DFT results

DFT-PBEsol run on Fe3Sn in Fm-3m finished: calculated density = 9.191 g/cm^3, mean NN distance = 2.561 Å, a-axis length = 5.914 Å, average Sn-site bond length (8 nearest neighbors) = 2.561 Å